Computed values

beta-silicon nitride (P63/m, hexagonal), substitutional C on the Si site, charge -3, spin 1/2, about C1 symmetry, nucleus: N with 1 C at 1.45 Å and 2 Si at 1.74 Å, 1.45 Å from the atom with the most spin by r²SCAN on HSE06 geometries (remark: this charge is never the stable one) -> ¹⁴N NQCC -3.06 MHz, Voronoi spin population of the atom 0.071 electrons
wurtzite gallium(III) nitride, Co interstitial, charge +2, spin 3/2, about C3v symmetry, nucleus: N with 4 Ga at 2.00 to 2.09 Å and 1 Co at 2.04 Å, 2.04 Å from the atom with the most spin, mean of 3 alike by PBEsol on HSE06 geometries (remark: the sign means little, as η is near 1) -> ¹⁴N NQCC -0.67 MHz
wurtzite AlN (P63mc), vacancy of N, charge 0, spin 1/2, about Cs symmetry, nucleus: N with 4 Al at 1.88 to 1.89 Å, 3.74 Å from the atom with the most spin, mean of 2 alike by r²SCAN on HSE06 geometries -> ¹⁴N NQCC -0.16 MHz, Voronoi spin population of the atom 0.034 electrons